First-principles data

Pd$_8$SbP$_2$ (C2/m) by optB88-vdW → density of states within about 0.4 eV of the Fermi level 0.398 states/eV per atom
alpha-Ti (P6$_3$/mmc), substitutional strontium, 2.08% Sr by HSE06 hybrid DFT → density of states within about 0.4 eV of the Fermi level 0.698 states/eV per atom
Cr3Si-type AlMo$_3$, cobalt incorporated on the molybdenum sublattice, 8.33% Co by r²SCAN+rVV10 → density of states within about 0.4 eV of the Fermi level 0.562 states/eV per atom
CaAu2Ge2 (I4/mmm) by r²SCAN+SOC → density of states within about 0.4 eV of the Fermi level 0.301 states/eV per atom
RhAl6Ge2 (P31m), neutral Rh-on-Ge antisite, 54-atom cell by WC → density of states within about 0.4 eV of the Fermi level 0.269 states/eV per atom
GaCr$_3$V$_4$ (P4/mmm), neutral chromium antisite on the gallium site, 32-atom cell by HISS → density of states within about 0.4 eV of the Fermi level 0.669 states/eV per atom
In$_5$CoYb (P4/mmm), neutral indium antisite on the ytterbium site, 28-atom cell by TM (remark: doubtful) → density of states within about 0.4 eV of the Fermi level 0.514 states/eV per atom
La$_2$O (P4/mmm), phosphorus incorporated on the oxygen sublattice, 1 in 8 by DFT (PBEsol) → density of states within about 0.4 eV of the Fermi level 0.884 states/eV per atom
Ni$_2$PdGe$_2$Si (P4mm), neutral missing palladium atom, 24-atom cell by r2SCAN meta-GGA → density of states within about 0.4 eV of the Fermi level 0.456 states/eV per atom
NiCo$_3$Fe$_4$ (Pmmm), neutral missing iron atom (next to 6 Co and 2 Ni), 32-atom cell by r2SCAN meta-GGA → density of states within about 0.4 eV of the Fermi level 0.573 states/eV per atom, spin polarisation near the Fermi level -51.79 %, net spin moment of the cell 70.19 μB, largest spin moment on one atom 3.152 μB
Co$_7$Nb$_4$Ti$_2$ (R3m), aluminum incorporated on the titanium sublattice (15-fold site), 1 in 8 by r²SCAN+rVV10 → density of states within about 0.4 eV of the Fermi level 1.087 states/eV per atom, spin polarisation near the Fermi level -12.33 %, net spin moment of the cell 29.81 μB, largest spin moment on one atom 1.814 μB
TiWSiC$_3$ (P3m1) by optB86b-vdW → density of states within about 0.4 eV of the Fermi level 0.385 states/eV per atom